Calculated properties

crystal  symmetry  system  theory  remark  result  experiment
TaGa3  I4/mmm  -  DFT (LDA)  doubtful  average band velocity magnitude at EF 3.730 10⁵ m/s  -
trigonal NbMoN2  P-3m1, #164  +2.4% (10-10) biaxial strain  DFT-PBEsol  -  theoretical band-gap energy 0.0 eV  -
trigonal InGa5P6  P3m1, #156  under +3.6% shear between [1-100] and [11-20]  PET-OMat-S (machine-learned potential)  -  energy difference ΔE with respect to the unstrained lattice 3.745 meV atom⁻¹; tangential stress 1.549 GPa  -
tetragonal IrRh2Al  P4/mmm, #123  -  DFT-PBEsol  -  E_f -0.4 eV/atom  -
trigonal ordered Si0.25Ge0.75  P3m1, #156  -  DFT-PBE  doubtful: the gap is so narrow that the bands may be crossed or inverted  theoretical smallest valence-to-conduction band gap at the same k-point 0.105 eV  -
rhombohedral Al2AsBi  R3m, #160  lattice parameters set to Al2AsSb values  PBEsol0  -  theoretical band-gap energy 1.0 eV  -
full-Heusler CrCo2Al  -  +0.8% (001) biaxial strain  DFT-PBEsol  -  magnetization M 0.8 μB per atom  unstrained CrCo2Al (Fm-3m): saturation moment per atom 0.388 μB (at 4.2 or 5 K)
hexagonal TaW2N3  P-6m2, #187  +2% strain along the [0001] axis, no transverse cell relaxation  CHGNet 0.3.0 (machine-learned potential)  -  energy difference ΔE with respect to the unstrained lattice 7.926 meV atom⁻¹; uniaxial tensile stress (negative in compression) 10.95 GPa  -